Calculated properties

SrPdCd2 (Cmcm, orthorhombic)
functional: r²SCAN
ratio of absorption cross-section to particle volume for a small sphere suspended in water at wavelengths of 400 to 700 nm: 28 μm²/μm³
ratio of absorption cross-section to particle volume for a small sphere suspended in water at wavelengths of 700 to 1350 nm: 4.4 μm²/μm³

LiMg2Tl (Fm-3m, cubic)
functional: r²SCAN
ratio of absorption cross-section to particle volume for a small sphere suspended in water at wavelengths of 400 to 700 nm: 6.0 μm²/μm³
ratio of absorption cross-section to particle volume for a small sphere suspended in water at wavelengths of 700 to 1350 nm: 2.4 μm²/μm³

BaMg9Ag3 (C2/m)
functional: r²SCAN
ratio of absorption cross-section to particle volume for a small sphere suspended in water at wavelengths of 400 to 700 nm: 16 μm²/μm³
ratio of absorption cross-section to particle volume for a small sphere suspended in water at wavelengths of 700 to 1350 nm: 3.2 μm²/μm³

EuAgSeF (P4/nmm, tetragonal)
functional: r²SCAN
ratio of absorption cross-section to particle volume for a small sphere suspended in water at wavelengths of 400 to 700 nm: 3.6 μm²/μm³
ratio of absorption cross-section to particle volume for a small sphere suspended in water at wavelengths of 700 to 1350 nm: 4.3 μm²/μm³